Compound & Space group & System & Method & Result \\
\hline
Hg3UO6 & R-3 & temperature: 300 & hybrid DFT (HSE06) & κ_L along the highest-κ_L direction (BTE, HSE06, 300 K) 1.44 W/m·K; direction-averaged LTC in the isotopically pure limit at 300 K (phonon BTE at the HSE06 level) 1.28 W/m·K; four-phonon scattering fraction for heat-carrying phonons at 300 K (BTE, HSE06) 18.5 %; mean free path above which phonons carry half of the heat at 300 K (Boltzmann transport, HSE06) 5.6 nm; HSE06 lattice thermal conductivity in the a direction at 300 K from the phonon BTE 1.44 W/m·K; κ_L along b at 300 K (BTE, HSE06) 1.44 W/m·K \\
Ni3ZnAl2 & P-3m1 & spin-orbit: if heavy & DFT (r2SCAN) & phonon-limited resistivity at 300 K along the most conductive direction (r2SCAN, with any spin-orbit correction) 6.21 μΩ·cm; maximum-to-minimum directional resistivity ratio from r2SCAN with any spin-orbit coupling correction 1.04; phonon-limited electrical resistivity at 77 K from the Ziman formula 0.97 μΩ·cm; r2SCAN phonon-limited temperature coefficient of resistivity α at 300 K with any correction for spin-orbit coupling 0.366 % per K; electron transport relaxation time τ_tr at 300 K (Drude model, r2SCAN, incl. any SOC correction) 15.3 fs; unscreened free-carrier plasma energy (r2SCAN meta-GGA, any SOC correction included) 7.12 eV \\
Be4Ti2O7 & Cmc2_1 & - & DFT (r2SCAN) & cell volume per atom 8.7 Å^3/atom \\
CaLaPt & P4/mmm & - & the Boltzmann equation for a metal (r²SCAN, scaled by Ziman's formula, with PBEsol's spin-orbit correction) & phonon-limited resistivity at 77 K from the Ziman formula (r2SCAN, including any spin-orbit correction) 6.00 μΩ·cm \\
Dy4Mg2ZrGeO12 & P-1 & - & r²SCAN+rVV10 & shear modulus 91 GPa; elastic modulus (E) 233 GPa \\
YBeSi2 & Cmcm & - & r²SCAN+rVV10 & ρ 3.93 g/cm^3; cohesive energy 4.90 eV per atom; DOS at the Fermi level 0.319 per eV per atom \\
Si & - & - & DFT (LDA) & TDDFT reflectance at 58.4 nm 5.2 %; TDDFT reflectance at 30.4 nm 0.17 %; absorption length at 58.4 nm (TDDFT) 106.5 nm; absorption length at 30.4 nm (TDDFT) 228.6 nm \\
Ra3Bi4O12 & P4/mmm & - & DFT (r2SCAN) & compression modulus 117 GPa \\
Li7Mn4As6 & Pmm2 & - & DFT (r2SCAN) & calculated bandgap 0.00 eV \\
Pb2Re2O9 & C2/c & - & hybrid DFT (HSE06) & calculated bandgap 3.95 eV \\
Sr7Mn4O15 & P2_1/c & - & r²SCAN+U & total magnetic moment per atom 0.00 Bohr magnetons per atom \\
PtVF8 & Pmna & temperature: 300 & Boltzmann equation in r²SCAN+U+rVV10 & avg. phonon Γ/ω (r2SCAN+U+vdW, 300 K) 3.6 %; κ_C/(κ_P + κ_C) at T = 300 K (r2SCAN+U phonon BTE) 9.15 % \\